First-principles data

| crystal | space group | system | method | remark | result |
|---|---|---|---|---|---|
| Si(100)-2×1 with the dangling bond of every dimer atom saturated by one H | - | etch step (*Si)2(*SiH)SiF + HF(g) + H2O(g) → (*Si)2SiF2 + *SiH2 + H2O(g) (HF breaking the Si-Si dimer bond, with H2O as the proton's relay; doped with P; P in place of a subsurface Si, two bonds from the site), 1.18 nm² cell | r²SCAN+rVV10 | a state is metallic, and so sensitive to the k-mesh; for very heavy doping, and the dopant's effect is uncertain by about 0.1 eV | Δμ per cell along the outward normal (final minus initial surface, any gaseous product removed) 0.00 e Å |
| dissociation of adsorbed SiH₂F₂ into adsorbed SiHF₂ and an adsorbed H atom on Ni-terminated δ-Ni₂Si(100) (axes b < a < c) | - | - | harmonic transition-state theory on r²SCAN+rVV10//rev-vdW-DF2 | the same calculation in rev-vdW-DF2 missed its lab check on barriers; it probably has a faster way to split | log10 of the forward rate constant in s⁻¹ at 200 °C 11.7; log10 of the forward rate constant in s⁻¹ at 300 °C 12.0; log10 of the forward rate constant in s⁻¹ at 400 °C 12.1; log10 of the reverse rate constant in s⁻¹ at 300 °C, per site at unit coverages 12.3; log10 of the reactive uptake coefficient per gas-surface collision at T = 300 °C 0.0 |
| sphalerite zinc monoselenide | - | phosphorus in an interstitial position | r²SCAN with HSE06 band edges | a lower state may be missing; a charge may not be stable; the host's gap may be too narrow | ε(+2/+1) − Ev 0.26 eV; Ec − ε(+2/+1) 2.16 eV |
| SiOCH model surface of methylated a-SiO₂ (2.8 Si-CH₃/nm², 1.4 OH/nm²) | - | reaction O-H* + Ru(EtCp)(dmpd) → O-Ru(dmpd)* + EtCpH (Ru(EtCp)(dmpd) = (2,4-dimethylpentadienyl)(ethylcyclopentadienyl)ruthenium), 1.45 nm² cell, gas at 10 Pa | transition-state theory on HSE06-D3(BJ)//r²SCAN+rVV10 | r2SCAN+rVV10 missed its lab check on sticking probabilities; one patch of a glass that a learned potential made; the slab may have a lower form; with estimated vibrations | log k (base 10, k in s⁻¹) for the surface reaction from the adsorbed state at 250 °C -5.9 |
| surface reaction AlH(CH₃)₂I* → AlH(CH₃)₂* + I* on the Al-terminated γ-TiAl(110) surface | - | - | RPBE//rev-vdW-DF2 | this method puts whole depositions too far uphill; an adsorbate has partly split | ΔE_rxn (species adsorbed separately) -0.30 eV |
| second intermediate in the aqueous cleavage of the Si-N bond of Si(NH2)2(OH)-NHSiH3 (a cluster model of silicon nitride) by HO2⁻ (keeping its O-O bond) | - | 3 further explicit waters, etchant at 1 mol/L, associative path; at this point: adduct | B3LYP-D4/C-PCM | - | interatomic distance r(Si-N) for the bond to the departing group 1.961 Å |
| Mo (molybdenum) | Im3̄m, No. 229 | cleavage along a (110) plane doped with S at Mo sites, 3.56 S per nm² or 1 per 4 primitive cells of the plane, neutral cell, cut between atomic planes 2.23 Å apart | r2SCAN | this method missed its lab check | change in relaxed cleavage energy per sulfur atom (energy of segregation from the crystal to the cleaved surface, negative means embrittlement) -2.96 eV; relative shift of the relaxed separation work from the pure-crystal value -27.9 % |
| V2AlC | P63/mmc | H trapped at a vacancy of C, H next to 6 V | r²SCAN+rVV10 on rescaled r²SCAN geometries | not checked against measurements | interstitial H–vacancy binding energy without zero-point correction (positive = attractive) 1.21 eV; vacancy trap binding energy for the hydrogen interstitial (attraction positive, r2SCAN ZPVE included) 1.21 eV |
| B2 TlMg | Pm3̄m, No. 221 | r2SCAN structure | PBEsol + Boltzmann transport with a constant mean free path | the same calculation in r2SCAN missed its lab check | ordinary RH at 295 K (low-field limit, negative if electron-like) -0.724 ×10⁻¹⁰ m³/C |
| NiSi₂ (nickel disilicide) | Fm3̄m, No. 225 | nickel on the silicon site | r²SCAN + dilute-defect thermodynamics with r²SCAN vibrations | not checked against measurements; which defect holds an off-stoichiometry is unsure | log10 ceq (per lattice site) at 400 °C, stoichiometric composition -7.4; log10 ceq (per lattice site) at 400 °C, Ni-rich by 0.2 at.% -2.8; log10 ceq (per lattice site) at 400 °C, Si-rich by 0.2 at.% -10.8 |
| Al₃Sc (scandium trialuminide) | Pm3̄m, No. 221 | randomly distributed Sc_Al substitutional defects, 2.9 per 100 lattice sites, or 4% of the Al sites | LDA on PBEsol geometries | - | electronic density of states at the Fermi energy, N(EF) 0.42 states/(eV atom) |
| ZnInGaO₄ (IGZO) | R3m, No. 160 | oxygen-site boron, on the 3a site with 3 Ga neighbours at a mean 1.91 Å | r2SCAN | - | Q_Bader(B), q = +5 2.42 e; Q_Bader(B), q = +3 2.40 e |
| peroxide-type STH defect (q = +2) in a-InGaZnO (In/Ga/Zn = 1/3/2) | - | - | r2SCAN | a learned potential made the glass; not checked against measurements, and a related check on crystals missed | std. dev. of the (+2/0) CTL over VBM sites 0.15 eV; standard deviation σ of the height of the (+2/0) defect transition level above the valence band edge, over sites at the VB top 0.15 eV |
| gaseous GaH2(NMe2) | - | name: (dimethylamido)dihydridogallium | B2GP-PLYP-D3(BJ)//ωB97X-D3(BJ) | - | ionization energy without geometry relaxation 8.33 eV |
| Si–Si bond cleavage in the SiGe cluster model SiH(GeH₃)₂-SiH₃ by HF₂⁻ in aqueous solution | - | 3 further explicit waters, etchant at 1 mol/L, associative path | ωB97M-V/SMD//B3LYP-D4 | this method missed its lab check; the change with temperature is unreliable | effective activation Gibbs energy at 80 °C (maximum rise above the lowest preceding minimum, reactants included) 123.4 kJ mol⁻¹; log10 of the pseudo-first-order Eyring rate constant per bond in s⁻¹ at 80 °C and 1 mol/L etchant -5.4 |
| interstitial O in amorphous In-Ga-Zn oxide (In:Ga:Zn = 3:1:1) | - | at a site where it rests at charge 0 as a peroxide ion, with O bonded to In at 2.11 Å, In at 2.11 Å, and O bonded to Zn at 2.06 Å, In at 2.15 Å, Fermi level at the conduction band minimum, against ½O2 | HSE06 | a learned potential made the glass; not checked against measurements, and a related check on crystals missed; a single hole may be bound too weakly; one site in one model; a lower form of another sort isn't counted | E^f (q = -1) 0.65 eV |
| monoclinic hafnium dioxide | P2₁/c, No. 14 | titanium–fluorine complex (Ti_{Hf}–F_{O}), in its lowest form at each charge | r2SCAN | not checked against measurements | relaxation volume for q = +1, EF at the VBM -5.3 Å³; relaxation volume at charge +1, Fermi level at the bottom of the conduction band -4.4 Å³; dE_f/dε_∥ ((001) biaxial strain, tension positive, charge state +1, EF = E_VBM) 108 meV/%; strain derivative of the defect formation energy under uniaxial tension along [100], charge state +1, Fermi level at the VBM 53 meV/% |
| elementary step CH₃C(O)NCH* + O* → CH₃C(O)NC* + OH* on Rh(111) | - | - | RPBE//rev-vdW-DF2 | not checked against measurements | ΔE_rxn (species adsorbed separately) -0.22 eV |
| reaction Ta((CH3)3CN)(N(CH3)2)(NH)* → Ta((CH3)3CN)(N(CH3)2)N* + H* on N-terminated ε-TaN(10-11) | - | - | rev-vdW-DF2 | - | nitrogen-hydrogen distance in the activated complex (bond being broken) 1.32 Å; imaginary frequency of the transition state (magnitude, rigid slab) 1302 1/cm; net charge on the adsorbate at the saddle point (Bader partitioning) -0.62 e; ZPVE correction to the forward barrier height -0.14 eV |
| Ni3Sn-type AlLa₃ | P6₃/mmc, No. 194 | r2SCAN structure | LAK + Boltzmann transport with a constant mean free path | the same calculation in r2SCAN missed its lab check | nH(295 K) from the magnitude of the mean Hall coefficient 7.09 ×10²² cm⁻³; μ_Hall/ℓ (T = 295 K, MFP ℓ in nm) 0.587 cm²/Vs |
| wurtzite AlN with Zn on 8.33% of the cation sites and Hf on 8.33% of the cation sites | - | (0001) film at -2% biaxial strain, one quasi-random Al40Zn4Hf4N48 cell | r²SCAN+rVV10 | not checked against measurements | basal-plane static dielectric constant at fixed strain 8.30; κ33 (static, fixed strain) 10.76 |
| pair of neutral Sn and Ta atoms in vacuum | - | lowest electronic state found, spin-unrestricted | scalar-relativistic MP2 | less sure, as one determinant describes the pair poorly; unlike r2SCAN's | excess of α over β electrons at an interatomic distance of 1.6 Å 1 |
| the reaction CCHCHC* → CHCHC* + C* on Si/Ti-terminated C54-TiSi2(131) (axes a < b < c) | - | - | harmonic transition-state theory on r²SCAN+rVV10//rev-vdW-DF2 | the same calculation in rev-vdW-DF2 missed its lab check on barriers; the surface itself rearranges; the saddle has no imaginary mode on a rigid slab; the barrier may be too low, as DFT didn't follow the whole path | log10 of the reverse rate constant in s⁻¹ at 300 °C, per site at unit coverages 1.5 |
| gaseous TiO(OH)2 | - | name: dihydroxooxotitanium | ωB97M-V//ωB97X-D3(BJ) | not checked against measurements | first adiabatic ionization energy 10.16 eV; vertical electron affinity EA_v 0.91 eV; AEA 1.23 eV; VDE (anion) 1.53 eV |